Calculated properties

1. Bi2GaSbTe6 (space group Pm): r2SCAN+rVV10 ΔE$_{f}$ -0.20 eV atom⁻¹
2. Bi$_{6}$S$_{4}$Se$_{2}$Te$_{3}$ (space group Cm): rev-vdW-DF2 ΔE$_{f}$ -0.37 eV atom⁻¹
3. Li4Pb2S5O (space group Cm): r2SCAN meta-GGA ΔE$_{f}$ -0.94 eV atom⁻¹
4. CoAg$_{3}$C$_{6}$N$_{6}$ (space group P$\bar{3}$1m): MS1 (remark: doubtful: it includes the strain energy of another functional's geometry) ΔE$_{f}$ 0.37 eV atom⁻¹
5. Ni$_{2}$CoAl$_{3}$ (space group Cmmm): RPA@r2SCAN ΔE$_{f}$ -0.56 eV atom⁻¹
6. Ni9InSn2 (space group P4/mmm): MS0 (remark: doubtful: it includes the strain energy of another functional's geometry) ΔE$_{f}$ -0.13 eV atom⁻¹
7. CaPb$_{4}$Te$_{5}$ (space group I4/m): PET-OMat-S (machine-learned potential) ΔE$_{f}$ -0.66 eV atom⁻¹
8. CuNiAl12 (space group R-3): HSE06 hybrid DFT (remark: doubtful: it includes the strain energy of another functional's geometry) ΔE$_{f}$ -0.08 eV atom⁻¹